Computed values

LDA run on MoNiAg2Al6 (Amm2), at 3 GPa finished: theoretical band gap = 0.00 eV
r2SCAN run on Re7V2 (P-3m1), -2.4% biaxial strain in the (0001) plane, other dimensions held finished: ⟨d_NN⟩ = 2.575 Å, d_min(V–first shell) = 2.572 Å, distance from vanadium to the furthest atom in its first coordination sphere = 2.664 Å
HSE06+D3 run on AsClTe (C2/m) finished: theoretical band gap = 0.68 eV
optPBE-vdW run on ordered SnS0.5Se0.5 (R3m), on the lattice of Ge2SSe finished: electronic DOS in a window of about ±0.2 eV centered on the Fermi energy = 0.214 states/eV per atom, ⟨v_F⟩ = 4.792 10⁵ m/s
r2SCAN run on RhTa5 (C2/m) finished: volume per atom = 17.3 Å3/atom
PET-MAD-S 1.6 (machine-learned potential) run on Ca4STe4Zn (Immm) finished: isotropic shear modulus μ (Hill approximation) = 19.64 GPa, polycrystalline Young's modulus (Hill) = 51.32 GPa, Voigt-Reuss-Hill Poisson ratio ν_VRH = 0.307, polycrystalline P-wave velocity = 4.013 km/s, polycrystalline shear wave velocity = 2.118 km/s, Debye temperature (elastic) = 229.1 K
r2SCAN+SOC run on Ru3Ti (Pm-3m) finished: volume per atom = 14.0 Å3/atom
MACE-MPA-0 (machine-learned potential) run on Sr2TaO4 (I4/mmm) finished: isotropic shear modulus μ (Hill approximation) = 53.81 GPa, polycrystalline Young's modulus (Hill) = 141.5 GPa, second-order elastic constant C11 = 242.1 GPa, second-order elastic constant C12 = 65.54 GPa, second-order elastic constant C13 = 80.94 GPa, second-order elastic constant C33 = 208.9 GPa